Computed values

* non-crystalline ZrO₂, reaction Zr-O + H2S → Zr-SH + H-O of one molecule with one Zr-O bond, at one 2.23 Å bond picked for a low transition state, with the attacked Zr bonded to 6 O, and the leaving O to 4 Zr at angles of 96°, 100° and 121° to the bond: r²SCAN+rVV10 (remark: this method missed its lab check on reaction energies; a learned potential made the glass; other bonds change too; the search is unsure in glasses with a metal; the attacked bond doesn't fully break) free energy change of the reaction at 25 °C with every gaseous species at 1 bar 0.97 eV, free energy change of the reaction at 400 °C with every gaseous species at 1 bar 1.62 eV, free energy change of the reaction at 900 °C with every gaseous species at 1 bar 2.43 eV
* free-standing Hf₀.₅Zr₀.₅O₂ slab (parent phase: polar orthorhombic Pca21, orientation: (001), cation layers: 6), polar axis c, Hf and Zr in alternate planes, 1×2 cell, with 2 × (OH⁻ added on the positive face and H⁺ added on the negative face), doped with 1 Ce for Hf per 53 Å² cell, dopants in the outermost cation layer at the polarization's negative face: LDA on r²SCAN+rVV10 geometries (remark: the same calculation in r2SCAN+rVV10 missed its lab check) segregation energy of Ce from the film's middle, negative if favorable -0.976 eV per Ce
* ferroelectric Pca2_1 Hf₀.₅Zr₀.₅O₂(001) film sandwiched between W(110) electrodes under short-circuit conditions, 8 cation planes thick, ordered alloy, bcc W strained to fit the film, abrupt single-domain model, polarization counted from cubic fluorite, with Pt in place of the metal of the electrode's first plane at its top interface: PBEsol on r²SCAN+rVV10 geometries (remark: not checked against measurements; an electrode reconstructed) Δ[(φn,top + φn,bottom)/2] between polarization states (up − down) 0.27 eV, Eup − E_down per unit area -1.02 J/m^2
* gaseous GeF4(OH2), name: aquatetrafluorogermanium: binary-encounter-Bethe (BEB) theory on G0W0 levels//ωB97X-D3(BJ) (remark: not checked against measurements) electron-impact ionization rate constant (Maxwellian EEDF, Te = 2 eV) 2.3e-17 m³/s, electron-impact ionization rate constant (Maxwellian EEDF, Te = 3 eV) 4.1e-16 m³/s, electron-impact ionization rate constant (Maxwellian EEDF, Te = 5 eV) 4.9e-15 m³/s, electron-impact ionization rate constant (Maxwellian EEDF, Te = 10 eV) 4e-14 m³/s
* amorphous In-Ga-Zn oxide (In:Ga:Zn = 1:4:1), 48 Ga atoms, defect-free, quenched sample 6: r²SCAN (remark: such values missed their lab check; a learned potential made the glass) mean abs(C_Q) of Ga-71 over all sites 16.1 MHz, site-averaged magnitude of the ⁷¹Ga NMR quadrupolar coupling C_Q (36 sites with 4 O in the first coordination shell) 16.4 MHz, site-averaged magnitude of the ⁷¹Ga NMR quadrupolar coupling C_Q (11 sites with 5 O in the first coordination shell) 15.1 MHz
* (101)-oriented α-cristobalite SiO₂ with a single-silanol surface concentration of 4.9 × 10¹⁴ cm⁻², C atom (in CH5GaN; bonded to 3 H and Ga) of the adsorbed product of the step O-GaMe2* + NH3 → O-GaMe(NH2)* + CH4 (earlier: GaMe3 binds at O-H and loses Me as CH4), coverage 0.61 per nm²: r²SCAN ΔSCF on r²SCAN+rVV10 geometries (remark: its lab check passed, but had no case like this; the product may have lower forms) C 1s binding energy (referenced to the vacuum level of the adsorbate-free surface, calibrated to one measured line) 289.99 eV
* Ge-doped BP (F-43m, 6.25% of B sites substituted, 2.7×10²¹ cm⁻³), periodic array of neutral dopants, at the undoped r2SCAN lattice, no spin-orbit coupling: LAK on r²SCAN geometries (remark: not checked against measurements) doped-to-undoped band velocity ratio at the Fermi surface, corrected for supercell band folding 1.02, unfolded spectral weight at the Fermi level 88 %, fraction of the band's weight on germanium at the Fermi surface 8.1 %, pre-doping band weight on the replaced atom at EF 2.3 %
* amorphous indium zinc oxide with an atomic In:Zn ratio of 1:3, O atom (bonded to 1 In and 3 Zn; 3.21 Å from the defect) at an O vacancy holding one H (charge -1; as H on metal; the missing O was bonded to 1 In and 3 Zn; nearest metals Zn at 1.9 Å, Zn at 2.1 Å, Zn at 2.1 Å, In at 2.2 Å and Zn at 3.1 Å): r²SCAN (remark: not checked against measurements; a learned potential made the glass; it may ionize in a larger cell; metals trap two of the electrons, and in HSE06 such forms are almost never as stable as charge +1; without the cell's charged background, about 0.2 eV higher per unit of positive charge; with the core hole its sign may differ) initial-state contribution to the O 1s binding energy shift from the average over O atoms in the defect-free film 0.12 eV, O 1s binding energy shift in the initial-state approximation, relative to the same atom without the defect -0.09 eV
* β-Ga2O3 in C2/m, Rh on Ga's site, charge +2, spin 1, on the Ga site with 6 O at a mean 2.00 Å, about Cs symmetry, nucleus: O with 1 Rh at 1.91 Å and 2 Ga at 1.91 to 2.05 Å, 1.91 Å from the atom with the most spin, mean of 2 alike: HSE06 isotropic hyperfine parameter a for ¹⁷O -13.8 MHz, A_dip(¹⁷O) (A∥ = A_iso + 2A_dip) -21.0 MHz, e²qQ/h for ¹⁷O -4.15 MHz, asymmetry of the EFG tensor 0.27, net unpaired spin inside the atomic Voronoi polyhedron 0.247 electrons, s-orbital spin population in the atom's PAW sphere 0.005 electrons
* cubic InP in F-43m, Bi on the In site (Bi_In), in its lowest form at each charge: HSE06 elastic dipole P at charge +2, Fermi level at the valence band maximum, with Pij = P δij (positive for expansion of the host) 5.1 eV
* the reaction CH2C(O)O* → CHC(O)O* + H* on Pt(111): optB88-vdW//rev-vdW-DF2 (remark: the same calculation in rev-vdW-DF2 missed its lab check) activation energy from the adsorbed reactant 0.69 eV
* cyclo-CH₂CHCHCH₂CHCHCHCH adsorbed on Rh(100): RPBE//rev-vdW-DF2 (remark: the same calculation in rev-vdW-DF2 missed its lab check on binding energies) Gibbs adsorption energy within the harmonic approximation at 200 °C and 10 Pa -0.15 eV, Gibbs adsorption energy within the harmonic approximation at 300 °C and 10 Pa 0.15 eV, Gibbs adsorption energy within the harmonic approximation at 400 °C and 10 Pa 0.45 eV
* Pd₂Si in P-62m, B interstitial migration, in the fastest direction, nearly isotropic: r²SCAN + harmonic transition-state theory (remark: not checked against measurements) log10 of the diffusion coefficient in m²/s at 100 °C -22.9, log10 of the diffusion coefficient in m²/s at 400 °C -15.5, log10 of the diffusion coefficient in m²/s at 800 °C -12.2, apparent activation energy of the diffusion coefficient at 400 °C 1.21 eV, log10 D0 (D0 in m²/s, T = 400 °C) -6.4
* rutile SnO2 in P42/mnm, interstitial Sb, in the lowest form on its migration path: HSE06 (remark: not checked against measurements) minimum principal component of the elastic dipole tensor, charge state +3, Fermi level at the valence band maximum (positive for expansion) 26.6 eV, middle eigenvalue of the elastic dipole tensor, charge state +3, EF at the valence band maximum (positive for lattice expansion) 34.3 eV, largest principal value of the elastic dipole tensor in charge state +3 with the Fermi level at the VBM (positive for lattice expansion) 35.5 eV
* hexagonal La2O3 in P-3m1, Hf on La's site, net spin 1 μB at charge 0 and 0 μB at charge -1, in a metastable form at charge 0: HISS (remark: one charge is never the lowest (negative U); this method missed its lab check) acceptor ionization energy (0/-1) 5.50 eV, acceptor level (0/-1) below Ec 0.40 eV
* rhombohedral Bi2Te3 in R-3m, Si on Bi's site: r²SCAN+rVV10 with HSE06 band edges (remark: this method missed its lab check) max. stable charge state q 1 e, lowest stable defect charge state -1 e